First-principles data

Q: What does DFT-r2SCAN give for Rh interstitial in a-As₂Se₃ (total cell charge -1, mean over cells of the lowest-energy site) (remark: this method missed its lab check; a learned potential made the glass; the guest binds to a flaw of the glass in some cells)?
A: The distance from Rh to its nearest neighbor is 2.40 angstrom.

Task: estimate the DFT-r2SCAN result for an interstitial Rh atom in a-SiOₓ (x = 1.5) (total cell charge +3, mean over cells of the lowest-energy site) (remark: this method missed its lab check; the glass is a bond-switching model).
Answer: distance from Rh to its nearest neighbor 2.24 angstrom

Task: estimate the DFT-r2SCAN result for Rh interstitial in a-AlN (total cell charge -1, mean over cells of the lowest-energy site) (remark: this method missed its lab check; a learned potential made the glass).
Answer: distance from Rh to its nearest neighbor 2.13 angstrom